MoO2(CH3)Cl adsorbed on Mo(111) by rev-vdW-DF2 (remark: some starts fell apart, so it may be short-lived) => nearest-neighbor distance from adsorbate Mo to surface Mo 2.50 Å, d(C_ads–Mo_surf), shortest 2.36 Å, d(Cl_ads–Mo_surf), shortest 2.38 Å, d(O_ads–Mo_surf), shortest 2.00 Å, Mo–C bond distance in the adsorbate 2.49 Å, longest C-H bond length in the adsorbate 1.12 Å